First-principles data

Calculations on the reaction [C5H14NSi]* + Hf(OtBu)4 → OtBu* + [C5H14NSi]Hf(OtBu)3* (Hf(OtBu)4 = tetrakis(tert-butoxo)hafnium) at a full inhibitor layer of (dimethylamino)trimethylsilane (bound by SiMe3(NMe2) → SiC5H14N* + ½ H2; 1.9 per nm²), less one molecule per cell, on bare Ru(0001) surface (slab cell with a surface area of 1.57 nm²) with rev-vdW-DF2//r²SCAN+rVV10 (remark: not checked against measurements; from a constrained structure, not a true saddle) yield a saddle-point energy relative to the isolated reactants of 1.94 eV and an energy barrier with respect to the adsorbed state of 2.91 eV.
With rev-vdW-DF2//r²SCAN+rVV10, we obtain for the reaction O-H* + MoO2Cl2 → O-MoO2Cl* + HCl at a full inhibitor layer of bis(dimethylamino)dimethylsilane (bound by SiMe2(NMe2)2 + H* → SiC4H12N* + C2H7N; 0.7 per nm²) on SiOCH model surface of methylated a-SiO2 (2.8 Si-CH3/nm², 1.4 OH/nm²) (slab cell with a surface area of 1.45 nm²) (remark: not checked against measurements; one patch of a glass that a learned potential made; the slab may have a lower form) a saddle-point energy relative to the isolated reactants of 0.72 eV, an energy barrier with respect to the adsorbed state of 1.15 eV, an energy of the adsorbed products relative to the separated reactants of 0.14 eV and a ΔE, separated reactants → separated products of 0.41 eV.
Calculations on the reaction O-[C6H11]* + Ru(EtCp)2 → O-Ru(EtCp)* + [C6H11]EtCp (Ru(EtCp)2 = bis(ethylcyclopentadienyl)ruthenium) at a full inhibitor layer of 3-hexyne (bound by hexyne + H* → C6H11*; 2.5 per nm²), less one molecule per cell, on amorphous HfO2 with 6.7 OH per nm² (1.19 nm² cell) with ωB97M-V//r²SCAN+rVV10 (remark: not checked against measurements; one patch of a glass that a learned potential made) yield a saddle-point energy relative to the isolated reactants of 2.75 eV, an energy of the adsorbed products relative to the separated reactants of 1.67 eV and a ΔE, separated reactants → separated products of 2.89 eV.
With rev-vdW-DF2//r²SCAN+rVV10, we obtain for the reaction WCl5 → WCl4* + Cl* at a full inhibitor layer of acetic acid (bound by AcOH → C2H3O2* + ½ H2; 7.4 per nm²), less one molecule per cell, on bare W(110) surface (slab cell with a surface area of 1.48 nm²) (remark: not checked against measurements; the inhibitors move aside, over an unknown barrier) a saddle-point energy relative to the isolated reactants of 0.82 eV and an energy of the adsorbed products relative to the separated reactants of -0.18 eV.